Simulation summary

Compound	Symmetry	System	Theory	Result	measured
Ta<sub>12</sub>Os<sub>4</sub>PdSe<sub>2</sub>	I4/mmm	-	r2SCAN+rVV10	theoretical density 16.18 g/cm³; energy relative to the most stable decomposition products 167 meV/atom; atomization energy per atom 7.90 eV atom⁻¹; D(E<sub>F</sub>) 0.85 per eV per atom	-
CsCaBi	P4/nmm	-	r2SCAN+rVV10	theoretical density 4.76 g/cm³; energy relative to the most stable decomposition products -99 meV/atom; atomization energy per atom 2.77 eV atom⁻¹	-
XeF2	I4/mmm	-	r2SCAN+D4	theoretical density 4.47 g/cm³; energy relative to the most stable decomposition products -19 meV/atom	density 4.32 g/cm³ (tetragonal, calculated from crystal structure)
NaSrSb	F-43m	-	r2SCAN	theoretical density 3.47 g/cm³; energy relative to the most stable decomposition products 52 meV/atom; atomization energy per atom 2.78 eV atom⁻¹	-
TaWSeS<sub>3</sub>	Pm	-	r2SCAN+rVV10	theoretical density 7.70 g/cm³; energy relative to the most stable decomposition products 11 meV/atom; atomization energy per atom 5.76 eV atom⁻¹; D(E<sub>F</sub>) 0.34 per eV per atom	-
SrMn<sub>2</sub>SbAs	I4mm	-	r2SCAN	theoretical density 5.44 g/cm³; energy relative to the most stable decomposition products 25 meV/atom; atomization energy per atom 3.51 eV atom⁻¹	-
Hf<sub>5</sub>Sn<sub>2</sub>Te<sub>2</sub>Se<sub>10</sub>	Pm	spin polarisation off	r2SCAN+rVV10	theoretical density 6.90 g/cm³; atomization energy per atom 5.03 eV atom⁻¹	-
Y2ZnSb4	I-4m2	-	r2SCAN	theoretical density 6.51 g/cm³; energy relative to the most stable decomposition products 81 meV/atom; atomization energy per atom 3.60 eV atom⁻¹; D(E<sub>F</sub>) 0.27 per eV per atom	-
CoSnO<sub>3</sub>	R-3	-	PBE	theoretical density 6.40 g/cm³; energy relative to the most stable decomposition products 173 meV/atom; atomization energy per atom 4.66 eV atom⁻¹; D(E<sub>F</sub>) 0.04 per eV per atom	-
beta-TeO<sub>3</sub>	-	-	r2SCAN+rVV10	theoretical density 6.42 g/cm³; energy relative to the most stable decomposition products -74 meV/atom; atomization energy per atom 3.78 eV atom⁻¹	density 5.1 g/cm³
Cr2GaN	P63/mmc	-	r2SCAN+rVV10	theoretical density 6.77 g/cm³; energy relative to the most stable decomposition products 31 meV/atom; atomization energy per atom 4.33 eV atom⁻¹; D(E<sub>F</sub>) 0.48 per eV per atom	density 6.82 g/cm³ (theoretical density from lattice parameters)
NaHgF4	I-4m2	-	r2SCAN	theoretical density 5.41 g/cm³; energy relative to the most stable decomposition products 152 meV/atom; atomization energy per atom 2.60 eV atom⁻¹	-
Ca<sub>2</sub>YN<sub>2</sub>	P-3m1	-	r2SCAN	theoretical density 3.21 g/cm³; energy relative to the most stable decomposition products 143 meV/atom; atomization energy per atom 4.75 eV atom⁻¹; D(E<sub>F</sub>) 0.23 per eV per atom	-
LaYPdTe2S	Cmcm	-	r2SCAN	theoretical density 6.65 g/cm³; energy relative to the most stable decomposition products 18 meV/atom; atomization energy per atom 4.97 eV atom⁻¹	-
VCl<sub>4</sub>	P2/c	-	r2SCAN+U+rVV10	theoretical density 2.71 g/cm³; energy relative to the most stable decomposition products -15 meV/atom	-
(PH<sub>3</sub>S)(PH<sub>3</sub>Se)	P-1	-	r2SCAN+D4	theoretical density 1.94 g/cm³; energy relative to the most stable decomposition products 31 meV/atom	-
Y5Sn3	P63/mcm	-	PBE	theoretical density 5.79 g/cm³; energy relative to the most stable decomposition products -97 meV/atom; atomization energy per atom 4.58 eV atom⁻¹; D(E<sub>F</sub>) 0.59 per eV per atom	-
Fe3MoO6	P-1	-	r2SCAN+U	theoretical density 5.57 g/cm³; energy relative to the most stable decomposition products 57 meV/atom	-
BiMnO<sub>2</sub>(OH)	Cc	-	BEEF-vdW	theoretical density 6.14 g/cm³	-
CrNiRh	Amm2	spin polarisation off	r2SCAN	theoretical density 9.96 g/cm³; atomization energy per atom 4.44 eV atom⁻¹; D(E<sub>F</sub>) 0.957 per eV per atom	-
KCuTe	P6<sub>3</sub>/mmc	-	r2SCAN	theoretical density 4.46 g/cm³; energy relative to the most stable decomposition products -20 meV/atom	-
Zr<sub>3</sub>Rh<sub>3</sub>Sn<sub>2</sub>Si	P-62m	-	PBE	theoretical density 8.55 g/cm³; energy relative to the most stable decomposition products 145 meV/atom; atomization energy per atom 5.92 eV atom⁻¹; D(E<sub>F</sub>) 1.01 per eV per atom	-
LiMnNbO<sub>4</sub>	Imma	-	r2SCAN+U	theoretical density 4.50 g/cm³	-
RbAu	Fm-3m	-	r2SCAN	theoretical density 5.57 g/cm³; energy relative to the most stable decomposition products 55 meV/atom; atomization energy per atom 2.33 eV atom⁻¹	RbAu (CsCl type, Pm-3m): density 6.78 g/cm³
WMoO6	P1	-	r2SCAN	theoretical density 5.79 g/cm³; energy relative to the most stable decomposition products 19 meV/atom; atomization energy per atom 6.00 eV atom⁻¹	-
NaBiTeSe	P3m1	spin polarisation off	r2SCAN+rVV10	theoretical density 6.17 g/cm³; atomization energy per atom 2.95 eV atom⁻¹	-
KBiPtHfO6	R3	-	r2SCAN+rVV10	theoretical density 9.20 g/cm³; atomization energy per atom 5.29 eV atom⁻¹	-
ZrBr3	P63/mcm	-	r2SCAN+rVV10	theoretical density 4.49 g/cm³; energy relative to the most stable decomposition products -25 meV/atom	density 4.52 g/cm³ (hexagonal)
Nb<sub>4</sub>AlC<sub>3</sub> MAX phase	-	-	r2SCAN	theoretical density 6.95 g/cm³; energy relative to the most stable decomposition products 10 meV/atom; atomization energy per atom 7.17 eV atom⁻¹; D(E<sub>F</sub>) 0.28 per eV per atom	density 6.98 g/cm³
AcF<sub>3</sub>	P6<sub>3</sub>/mmc	-	r2SCAN+rVV10	theoretical density 7.88 g/cm³; energy relative to the most stable decomposition products 13 meV/atom; atomization energy per atom 6.24 eV atom⁻¹	AcF3 (hexagonal, P-3c1): density 7.88 g/cm³ (298 K)
RbBiS<sub>2</sub>	R-3m	-	r2SCAN	theoretical density 5.16 g/cm³; energy relative to the most stable decomposition products -59 meV/atom; atomization energy per atom 3.14 eV atom⁻¹	-
Mn<sub>3</sub>Co<sub>3</sub>Ge<sub>2</sub>S	P-62m	-	PBE	theoretical density 7.77 g/cm³; energy relative to the most stable decomposition products 102 meV/atom; atomization energy per atom 4.35 eV atom⁻¹; D(E<sub>F</sub>) 0.64 per eV per atom	-